First-principles data

* Ca2AgCu4As3 (space group C222), Si_As (4-fold site), 1 of 9 replaced: HSE substitutional energy 0.7 eV
* Hf2NbCN2 (space group I4mm), Ti substituting for Hf (next to 4 C and 2 N), 1 in 10: GGA-PBEsol substitutional energy 0.0 eV
* V10Mn (space group C2/m): GGA-PBEsol (remark: without LO-TO splitting) highest phonon wavenumber at q = 0 (without LO–TO splitting) 278 1/cm
* MgHgZnCdS4 (space group Pm): MACE-MPA-0 (machine-learned potential) transverse sound velocity vt of the polycrystalline aggregate 2.007 km s⁻¹, ΘD (elastic) 232.7 K
* rhombohedral beta-CuCNS, Ti_Cu, 1 of 16 replaced: GGA-PBEsol substitutional energy 0.8 eV
* Ti2MnPd9 (space group P4/mmm), V_Mn^{0}, cell size N_atoms = 48: GGA-PBEsol average outward displacement of the defect's nearest neighbors -0.004 angstrom, maximum host-atom displacement Δr_max 0.040 angstrom
* V2MoMn (space group Fm-3m), (1 1 0) surface plane, 6.2 Å slab: r²SCAN (remark: doubtful) work function Φ 4.7 eV
* Sc2TeSe (space group P6_3/mmc), (11-20) surface plane, 3.9 Å slab: PET-OMat-S (machine-learned potential) specific surface energy 0.5 J m⁻²
* ZrTiCo2Ni12 (space group I4/mmm): EAM (force field) modulus of rigidity (Hill average) 67.29 GPa, E_Hill 177.8 GPa, highest Γ-point phonon frequency of the simulation cell 347.8 1/cm, VRH Poisson's ratio 0.321, longitudinal sound velocity vl (polycrystalline) 5.462 km s⁻¹, transverse sound velocity vt of the polycrystalline aggregate 2.805 km s⁻¹
* MgRuCoSi (space group F-43m), (1 1 0) surface plane, 12.3 Å slab: HISS work function Φ 4.1 eV
* Ag4TaNb3O12 (space group Im-3m): GGA-PBEsol directional harmonic mean hole mass ⟨1/mh*⟩⁻¹ 1.637 m0, modulus of rigidity (Hill average) 84.93 GPa, E_Hill 224.8 GPa, highest Γ-point phonon frequency of the simulation cell 903.5 1/cm, VRH Poisson's ratio 0.323, longitudinal sound velocity vl (polycrystalline) 6.679 km s⁻¹
* Au4Cu2Zn3 (space group C2/m): vdW-DF3-opt1 (remark: doubtful: it includes the strain energy of another functional's geometry) formation energy per atom -0.1 eV per atom
* W2Ga2Al7 (space group C2/m), (0 1 0) surface plane, 8.1 Å slab: HSE work function Φ 4.0 eV
* Cu2ZnSnS3Se (space group P1), O_S (site 2 of 3), 1 of 12 replaced: HSE (remark: doubtful: it includes the strain energy of another functional's geometry) substitutional energy -0.4 eV
* Ba3In2Ge2 (space group Immm), (1 0 0) surface plane, 11.2 Å slab: GGA-PBEsol electronic DOS in a window of about ±0.2 eV centered on the Fermi energy 1.062 states/eV per atom
* Mg2Cd3Se3Te2 (space group R3m), (11-20) surface plane, 4.4 Å slab: TM E_vac − E_VBM 5.9 eV